Calculated properties

PBE0-D3(BJ)//ωB97X-D3(BJ) run on the gas-phase ion-pair formation e⁻ + NHBr2 → NBr2⁺ + H⁻ + e⁻ (remark: not checked against measurements) finished: thermodynamic threshold energy at 0 K = 12.35 eV
CCSD(T)//ωB97X-D3(BJ) run on reaction of GeCl4 with SiH4 to form GeCl3SiH3 and HCl in the gas phase (remark: not checked against measurements) finished: ΔH_rxn at 298 K = 34.0 kJ/mol
harmonic transition-state theory on optB88-vdW//rev-vdW-DF2 run on cleavage of hydrogen from surface-bound CH3CH(CH2)CH3, with CH3C(CH2)CH3 and H both staying adsorbed, on Al3Ta(110) terminated by aluminum (remark: the same calculation in rev-vdW-DF2 missed its lab check on barriers) finished: base-10 logarithm of the forward reaction rate constant in s⁻¹ at 200 °C = 4.3, base-10 logarithm of the forward reaction rate constant in s⁻¹ at 300 °C = 5.9, base-10 logarithm of the forward reaction rate constant in s⁻¹ at 400 °C = 7.0, log₁₀(k_−1/s⁻¹), reverse step, per site with θ = 1 for each reacting adsorbate, T = 300 °C = 10.3
LAK + Landauer transport run on the Σ39 (752)[-111] symmetric tilt grain boundary in fcc Rh (remark: the same calculation in r2SCAN missed its lab check) finished: RA = 0.437 fΩ m², average probability of electron reflection = 50.4 %, Landauer conductance per unit area = 1.154 ×10¹⁵ S/m²
scalar-relativistic LDA run on single gas-phase pair of neutral Mn and Mo atoms, lowest electronic state found, relative to the separate atoms (remark: not checked against measurements) finished: V(r = 1.2 Å) = 27.20 eV, V(r = 1.3 Å) = 12.75 eV, V(r = 1.4 Å) = 4.375 eV, V(r = 1.5 Å) = -0.183 eV, V(r = 1.6 Å) = -2.422 eV, V(r = 1.8 Å) = -3.383 eV
transition-state theory on optB88-vdW//r²SCAN+rVV10 run on clean Cu(111) surface, reaction [C11H19O2]* + HfCp(NMe2)3 → NMe2* + [C11H19O2]Hf(C5H5)(NMe2)2* (HfCp(NMe2)3 = (cyclopentadienyl)tris(dimethylamido)hafnium) at a full inhibitor layer of 2,2,6,6-tetramethyl-3,5-heptanedione (enol) (bound by Hthd → C11H19O2* + ½ H2; 1.3 per nm²), 1.48 nm² cell, gas at 10 Pa (remark: not checked against measurements; a product has no bond to the surface, and might desorb; from a constrained structure, not a true saddle; the top may be a constrained point on the way into the layer; with estimated vibrations) finished: common logarithm of the net per-site reaction rate in s⁻¹ at 150 °C, competition from other reactions ignored = -7.3, common logarithm of the net per-site reaction rate in s⁻¹ at 250 °C, competition from other reactions ignored = -6.4, common logarithm of the net per-site reaction rate in s⁻¹ at 350 °C, competition from other reactions ignored = -5.7
DFT-LDA run on t-phase Hf0.5Zr0.5O2 (P42/nmc) with 6.25% Ca (cation-site basis) and 3.12% compensating O vacancies (O-site basis), clamped to the polar phase's (001) plane at -2% biaxial strain, in its own lowest orientation, one quasi-random Hf15Zr15Ca2O62 cell (remark: not checked against measurements; the tetragonal cell is distorted, and is tetragonal only on average) finished: one third of the trace of the optical dielectric tensor = 5.22
transition-state theory on optB88-vdW//r²SCAN+rVV10 run on a-Si3N4 slab terminated by NH2 (4.3 nm⁻²) and NH (4.3 nm⁻²), reaction Mo(CO)6 → Mo(CO)5* + CO at a full inhibitor layer of butanoic acid (bound by nPrCOOH + NH2* → C4H7O2* + NH3; 4.3 per nm²), 1.16 nm² cell, gas at 10 Pa (remark: not checked against measurements; its edge-sharing tetrahedra may be unusually reactive; one patch of a glass that a learned potential made; the slab has a lower form; with estimated vibrations) finished: common logarithm of the net per-site reaction rate in s⁻¹ at 150 °C, competition from other reactions ignored = -22.5, common logarithm of the net per-site reaction rate in s⁻¹ at 250 °C, competition from other reactions ignored = -18.2, common logarithm of the net per-site reaction rate in s⁻¹ at 350 °C, competition from other reactions ignored = -15.3
ωB97M-V//ωB97X-D3(BJ) run on gaseous ZrCl4(thf), name: tetrachloro(tetrahydrofuran)zirconium finished: Zr 4d weight in the excess-electron MO of the relaxed anion = 74 %, Cl 3p weight in the excess-electron MO of the relaxed anion = 16 %, excess-electron orbital weight outside the occupied free-atom shells (relaxed anion) = 11 %, r.m.s. radius of the attached electron's orbital in the geometry-optimised anion = 1.6 Å
transition-state theory on HSE06-D3(BJ)//r²SCAN+rVV10 (no better than guessing on published processes) run on surface pair a-Si3N4 (NH2 at 4.3 nm⁻², NH at 4.3 nm⁻²) versus a-SiO2 (OH at 4.1 nm⁻²), initial uptake of MoCl5 after the inhibitor trimethoxy(propyl)silane (100 Pa; a full layer wherever it stays), precursor at 10 Pa (remark: r2SCAN+rVV10 missed its lab check on sticking probabilities; first steps on ideal surfaces, not a film's selectivity; one patch of a glass that a learned potential made; the slab has a lower form; this approach missed its lab check on selectivity; uptake on Si3N4 may be too high; uptake on SiO2 may be too low) finished: log10 of the uptake rate ratio of Si3N4 to SiO2 at 250 °C = 0.3, log10 of the uptake rate ratio of Si3N4 to SiO2 at 400 °C = 1.1, log10 of the uptake rate ratio of Si3N4 to SiO2 at 550 °C = 1.6
r²SCAN+rVV10 run on HBr on amorphous HfO2 with 6.7 OH/nm², coverage 0.84 per nm², intact (remark: not checked against measurements; one small patch, and a learned potential made the glass; at best metastable, as a reacted form is lower in r2SCAN+rVV10) finished: energy of adsorption, negative when adsorption is favorable = -0.44 eV
ωB97M-V//PBE0-D3(BJ) run on gas-phase reaction AlH2(acac) → AlH2 + acac, acac: acetylacetonate (remark: not checked against measurements) finished: enthalpy of reaction at 298 K = 578.6 kJ/mol
r²SCAN+rVV10//rev-vdW-DF2 run on reaction CH3* → CH2* + H* on Al-terminated RuAl(100) precovered with 7.4 CH3 per nm², 1.07 nm² cell (remark: not checked against measurements; the layer rearranges into a higher form than its reference, and a lower one may exist) finished: surface reaction energy ΔE, each adsorbate in its own cell = 0.24 eV
RPA@PBEsol//r²SCAN+rVV10 run on SiMe3(OMe) adsorbed on Si(100)-(2×1), with one H on each dimer atom, coverage 0.85 per nm², intact (remark: not checked against measurements) finished: energy of adsorption, negative when adsorption is favorable = -0.25 eV
r²SCAN+rVV10 run on clean Ru(0001) surface, reaction Ru(EtCp)(dmpd) → C14H19Ru* + H* (by C-H scission; Ru(EtCp)(dmpd) = (2,4-dimethylpentadienyl)(ethylcyclopentadienyl)ruthenium) at a full inhibitor layer of aniline (bound by aniline → C6H6N* + ½ H2; 1.9 per nm²), 1.57 nm² cell finished: reacting C-H distance at the transition state = 1.48 Å, reacting H-Ru distance at the transition state = 1.68 Å, reacting C-Ru distance at the transition state = 2.12 Å
r²SCAN-D4//ωB97X-D3(BJ) run on gas-phase dissociative electron attachment e⁻ + Mo(NtBu)(NMe2) → Mo(NMe2)⁻ + NtBu (remark: not checked against measurements) finished: thermodynamic threshold energy at 0 K = 4.22 eV
rev-vdW-DF2 run on TMIn adsorbed on the clean Ti(0001) surface, coverage 0.84 per nm², intact (remark: the program warned about an electronic state; partly dissociated, with a bond stretched by over 18%; may include a change of the slab's magnetic state; at best metastable, as a reacted form is lower in r2SCAN+rVV10) finished: length of the shortest adsorbate-to-surface C-Ti bond = 2.08 Å
HSE06 on r²SCAN geometries run on amorphous InGaZnO4 quenched at 3 K/ps, O atom (neighbours Zn at 1.99 Å (which has 4 O), In at 2.17 Å (6 O), In at 2.25 Å (6 O), In at 2.27 Å (6 O); 2.47 Å from the defect) at interstitial H (charge 0; as H on metal; nearest metals Zn at 1.8 Å, Zn at 1.9 Å, In at 2.5 Å, Ga at 2.8 Å and Zn at 3.4 Å) (remark: a learned potential made the glass; the structure isn't a minimum in HSE06; this form is never the stable one in HSE06) finished: ¹⁷O isotropic hyperfine coupling constant = -22.4 MHz, oxygen-17 principal hyperfine parameter A of smallest magnitude = -8.7 MHz, ¹⁷O hyperfine tensor eigenvalue of second-largest magnitude = -8.9 MHz, ¹⁷O HFC tensor principal value of greatest magnitude = -49.7 MHz
r²SCAN+rVV10 run on benzotriazole adsorbed on TiN(111), with a full layer of O in the places of the next N, coverage 1.08 per nm², intact (remark: an idealized termination; a bond of the surface opens) finished: length of the shortest adsorbate-to-surface N-Ti bond = 2.15 Å, largest change in nitrogen-nitrogen bond length on adsorption = 0.044 Å
optB86b-vdW run on 4-layer stack of BN in Ab Bc Ca Bc stacking, sites lettered from the bottom, anions in capitals (remark: not checked against measurements) finished: ΔV (electrostatic potential averaged over atomic sites, layer 2 − layer 1, counted from the bottom) = 163.0 mV, ΔV (electrostatic potential averaged over atomic sites, layer 3 − layer 2, counted from the bottom) = 139.7 mV, ΔV (electrostatic potential averaged over atomic sites, layer 4 − layer 3, counted from the bottom) = -156.7 mV
r²SCAN+rVV10 run on wurtzite GaN with Gd on 33.3% of the cation sites, (0001) film at +1% biaxial strain, one quasi-random Ga32Gd16N48 cell, single domain (remark: not checked against measurements) finished: piezoelectric tensor component e33 = 1.78 C/m², piezoelectric tensor component e31 = -0.63 C/m², piezoelectric tensor component e15 = -0.31 C/m², clamped-film piezoelectric coefficient e31,f = -1.54 C/m²
HISS run on gallium monoarsenide (GaAs), Re_Ga, net spin 1 μB at charge +1 and 0 μB at charge 0 (remark: such values missed their lab check) finished: E(q = +1, Req of q = 0) − E(q = +1, Req of q = +1) = 0.08 eV, Huang–Rhys factor on the q = +1 potential energy surface, starting from the q = 0 structure = 3.4, effective harmonic phonon energy of the q = +1 potential energy curve in the +1/0 configuration coordinate diagram = 21 meV, E(q = 0, Req of q = +1) − E(q = 0, Req of q = 0) = 0.08 eV, Huang–Rhys factor on the q = 0 potential energy surface, starting from the q = +1 structure = 3.4, effective harmonic phonon energy of the q = 0 potential energy curve in the +1/0 configuration coordinate diagram = 22 meV
LAK run on HfVP (No. 62), r2SCAN structure, axes b < a < c finished: ballistic conductance per unit area across the (111) plane = 0.305 ×10¹⁵ S/m²
r2SCAN meta-GGA run on amorphous In-Ga-Zn oxide (In:Ga:Zn = 1:1:4), O atom (bonded to 2 In and 1 Zn; 1.81 Å from the defect) at interstitial H (charge +1; as a hydroxyl; nearest metals In at 2.5 Å, Zn at 2.5 Å, Zn at 2.5 Å, Zn at 2.7 Å and In at 2.8 Å) (remark: not checked against measurements; a learned potential made the glass; includes a lasting rearrangement of the glass; without the cell's charged background, about 0.2 eV higher per unit of positive charge; with the core hole its sign may differ) finished: initial-state O 1s core-level binding energy shift relative to the O average in the defect-free film = -0.41 eV, defect-induced initial-state shift in the O 1s binding energy of the same atom = 0.17 eV
HSE06 hybrid DFT run on gallium mononitride (GaN), F_N, in its lowest form at each charge (remark: not checked against measurements) finished: (+2/0) charge transition level above the VBM = 2.70 eV, pressure coefficient of ε(+2/0) − EV = -3 meV/GPa, d(EC − ET)/dp, +2/0 level = 41 meV/GPa
r2SCAN meta-GGA run on NiSi (Pnma), MnP-type structure, axes b < a < c, in tension along [100], other stresses relaxed finished: transverse strain perpendicular to the loading direction and to [010] at 1% tensile strain = 0.2 %, transverse strain perpendicular to the loading direction and to [010] at 2.5% tensile strain = 0.5 %, transverse strain perpendicular to the loading direction and to [010] at 3.1% tensile strain = 0.5 %, transverse strain perpendicular to the loading direction and to [010] at 3.8% tensile strain = 0.6 %, transverse strain perpendicular to the loading direction and to [010] at 4.1% tensile strain = 0.8 %
r2SCAN meta-GGA run on amorphous In-Ga-Zn-O (In:Ga:Zn = 5:1:6), 30 In atoms, defect-free, quenched sample 1 (remark: such values missed their lab check, which had only other elements; a learned potential made the glass) finished: ¹¹⁵In C_Q magnitude averaged over all sites = 203 MHz, ⟨abs(C_Q)⟩ of ¹¹⁵In over the 13 sites with 5 In–O bonds each = 228 MHz, ⟨abs(C_Q)⟩ of ¹¹⁵In over the 15 sites with 6 In–O bonds each = 172 MHz
PBE0-D3(BJ) run on gas-phase reaction SnH3(nPr) → SnH3 + nPr finished: Sn-C bond distance to the departing ligand in the reactant complex = 2.149 Å, total Wiberg-Mayer bond index to the leaving ligand = 0.91, reciprocal of the compliance constant of the bond that breaks = 210 N/m, atoms-in-molecules (AIM) charge on the leaving ligand in the reactant = -0.34 e, electronic bond dissociation energy without fragment relaxation = 309 kJ/mol
r²SCAN with HSE06 band edges run on CuAu-ordered GaAlAs2 (No. 115), Sc_Al, an ordered alloy finished: only stable charge state = 0.00 e
ωB97M-V/C-PCM//B3LYP-D4 run on Si(OH)3-NHSi(OH)3 + HF reaction in water (Si–N bond breaking, silicon nitride cluster model), 3 further explicit waters, etchant at 1 mol/L, associative path (remark: this method missed its lab check) finished: Gibbs free energy of the reactant complex relative to the separated reactants at 25 °C = 26.4 kJ/mol, activation free energy from the separated reactants to the first transition state (Si–F bond formation) at 25 °C = 43.2 kJ/mol, ΔG(separated reactants → intermediate adduct) at 25 °C = -20.8 kJ/mol, G(TS2) − G(separated reactants) for the Si–N bond-breaking step at 25 °C = -10.7 kJ/mol, relative Gibbs energy of the post-reaction complex (25 °C, separated reactants as zero) = -43.7 kJ/mol
r2SCAN meta-GGA run on amorphous In-Ga-Zn oxide (In:Ga:Zn = 2:1:1), In atom (with a share of the trapped electrons; neighbours O at 2.15, 2.20 and 2.36 Å; nearest metal Ga at 2.71 Å; 1.49 Å from the defect) at an O vacancy (charge 0; the missing O was bonded to 1 In and 2 Ga; nearest metals In at 1.5 Å, Ga at 1.7 Å, Ga at 2.8 Å, Zn at 3.2 Å and Zn at 3.3 Å) (remark: a learned potential made the glass) finished: excess s-electron population in the atomic sphere over that of the same atom in the absence of the defect = 0.18
r2SCAN meta-GGA run on amorphous In-Ga-Zn-O (In:Ga:Zn = 4:2:3), Zn atom (bonded to 4 O; 2.78 Å from the defect) at interstitial H (charge -1; as a hydroxyl; nearest metals In at 2.6 Å, In at 2.8 Å, Zn at 2.8 Å, In at 2.9 Å and Zn at 3.0 Å) (remark: such values missed their lab check; a learned potential made the glass; it may ionize in a larger cell; metals trap two of the electrons, and in HSE06 such forms are almost never as stable as charge +1; the sign means little, as η is near 1) finished: ⁶⁷Zn quadrupole coupling constant (C_Q) = 19.6 MHz, EFG tensor asymmetry = 0.92